Simulation summary

Within r2SCAN meta-GGA, Cd at the fcc Al Σ9 (221)[1$\bar{1}$0] symmetric tilt GB (0.96 nm² per solute atom) (remark: this method missed its lab check) is found to have an E$_{seg}$ at the most favorable segregation site, relative to a substitutional site in bulk Al (negative if bound) of -0.30 eV.